Simulation summary

- PtAl3 [C2/m]: PBE (remark: doubtful: it includes the strain energy of another functional's geometry) ΔE_f -0.48 eV atom⁻¹
- PtFe2 [P-3m1]: LDA electronic DOS in a window of about ±0.2 eV centered on the Fermi energy 1.231 states/eV per atom, mean carrier speed at the Fermi energy 2.587 10⁵ m/s, electron spin polarization in an energy window around E_F -65.54 %, largest atomic spin magnetic moment 2.638 μ_B
- ScTiCu2 [P4/mmm], under biaxial strain of -1.2% in the (001) plane: PBEsol a 3.081 angstrom, cell parameter along the c axis 6.374 angstrom, D_calc 6.035 g/cm3, average nearest-neighbor distance ⟨d_NN⟩ 2.652 angstrom, smallest first-neighbour distance of copper 2.601 angstrom, distance from copper to the furthest atom in its first coordination sphere 3.081 angstrom
- SnSi5C6 [P31m]: PBEsol electron band mass 0.39 m_0
- In5GaSe5S [P3m1], -1.5% strain applied along the [1-100] axis: PBE+D3(BJ) volume 27.8 Å^3/atom
- Cd6Te5Se [P31m], under biaxial strain of +2.4% in the (0001) plane: HSE06@PBE calculated VBM–CBM gap 1.11 eV
- TaTe4 (tantalum tetratelluride) [P4/mcc]: PBE bulk modulus B_0 32 GPa
- InGaO2 [P-6m2]: PBE+D3(BJ) (remark: without LO-TO splitting) ω_max(Γ) 461 cm⁻¹
- TiO2 (titanium dioxide) [Fd-3m], -2.25% biaxial strain in (110), no Poisson relaxation: PBEsol (remark: doubtful) direction-averaged hole mass m_h (harmonic mean) 1.281 m_0 [experimental value: unstrained TiO2 (anatase, I41/amd): hole mass 0.8 m_e]
- YSc2GaN4 [R-3m], R-3m configuration, 40% heteroatomic pairs: SevenNet-l3i5 (machine-learned potential) total energy with respect to the R3m configuration with 20% unlike-atom pairs 14.23 meV/atom
- GeS2 (germanium disulfide) [Pa-3]: PET-MAD-S 1.6 (machine-learned potential) (remark: without LO-TO splitting) ω_max(Γ) 301 cm⁻¹
- LiO8 [C2/m]: rev-vdW-DF2 electronic DOS in a window of about ±0.2 eV centered on the Fermi energy 0.359 states/eV per atom
- Zn2SSe [P3m1], under biaxial strain of +3% in the (11-20) plane: r²SCAN electron band mass 0.15 m_0
- MoWS4 [P-6m2], +1.6% biaxial strain in the (0001) plane, other dimensions held: GLLB-SC direction-averaged hole mass m_h (harmonic mean) 0.719 m_0
- cubic perovskite SrNbO3, under biaxial strain of -2.25% in the (110) plane: PBEsol D_calc 5.992 g/cm3, average nearest-neighbor distance ⟨d_NN⟩ 2.145 angstrom, smallest first-neighbour distance of oxygen 1.964 angstrom, distance from oxygen to the furthest atom in its first coordination sphere 2.008 angstrom, out-of-plane strain ε_⊥ for the (110) orientation 2.100 %
- γ-triphosphorus pentanitride, under biaxial strain of -2.4% in the (001) plane: revTPSS electron band mass 0.95 m_0
- WTi2SnS8 [C2/m]: PBE electronic DOS in a window of about ±0.4 eV centered on the Fermi energy 0.382 states/eV per atom
- CoNiW2O8 [C2/m]: r²SCAN total magnetic moment per atom 0.42 μ_B/atom
- HfSe2 (hafnium diselenide), ultrathin sheet, in-plane ε_xx = ε_yy = +0.5%: revPBE calculated VBM–CBM gap 0.89 eV
- MnS2 (manganese disulfide) [Pnnm]: LDA (remark: not the ground state; doubtful) electronic DOS in a window of about ±0.2 eV centered on the Fermi energy 0.374 states/eV per atom, electron spin polarization in an energy window around E_F 8.64 %
- NbMoS2Se2 [P3m1]: LDA calculated VBM–CBM gap 0.00 eV
- CoNiAu2Sn4 [C2/m], under biaxial strain of -4.5% in the (001) plane: WC electronic DOS in a window of about ±0.2 eV centered on the Fermi energy 0.478 states/eV per atom, ΔE vs. the undeformed cell 37.98 meV/atom, average in-plane stress (tensile positive) -7.094 GPa
- HfF2I2 [Cmmm]: HSE06@PBE calculated VBM–CBM gap 2.73 eV
- Rb2BrI [P4/mmm]: PBEsol static dielectric constant 6.2